Calculated properties

HSE06 on r²SCAN geometries run on amorphous oxide with a metal composition of In:Ga:Zn = 3:1:2, In atom (neighbours O at 2.07, 2.11, 2.12, 2.20 and 2.37 Å; nearest metal Zn at 3.02 Å; 2.43 Å from the defect) at an O vacancy (charge +1; the missing O was bonded to 4 In; nearest metals In at 1.9 Å, In at 2.2 Å, In at 2.3 Å, In at 2.4 Å and Ga at 3.4 Å) (remark: not checked against measurements; a learned potential made the glass; it may ionize in a larger cell; this method's Ga and In couplings were 30 to 70% too small in two measured radicals; the isotropic part lacks core polarization) finished: ¹¹⁵In Fermi contact hyperfine coupling = 342 MHz, ¹¹⁵In hyperfine interaction along the principal axis of weakest coupling = 329 MHz, intermediate-magnitude principal value of the ¹¹⁵In hyperfine tensor = 331 MHz, ¹¹⁵In hyperfine interaction along the principal axis of strongest coupling = 366 MHz
r²SCAN run on amorphous InGaZnO4 generated with a cooling rate of 270 K/ps, In atom (neighbours O at 2.08, 2.08, 2.29 and 2.38 Å; nearest metal Ga at 3.19 Å; 2.04 Å from the defect) with the most spin in its sphere at an O vacancy (charge +1; the missing O was bonded to 2 In and 1 Ga; nearest metals In at 2.0 Å, In at 2.1 Å, Ga at 2.3 Å, Ga at 3.5 Å and In at 3.8 Å) (remark: not checked against measurements; a learned potential made the glass; this method's Ga and In couplings were 30 to 70% too small in two measured radicals; the isotropic part lacks core polarization; this form is never the stable one in HSE06) finished: ¹¹⁵In Fermi contact hyperfine coupling = 4358 MHz, ¹¹⁵In hyperfine interaction along the principal axis of weakest coupling = 4273 MHz, intermediate-magnitude principal value of the ¹¹⁵In hyperfine tensor = 4276 MHz, ¹¹⁵In hyperfine interaction along the principal axis of strongest coupling = 4524 MHz